DFT results

| Formula | Symmetry | Method | Calculated electronic band gap [eV] |
|---|---|---|---|
| NaBiNiTeO6 | R3 | HSE06 | 3.85 |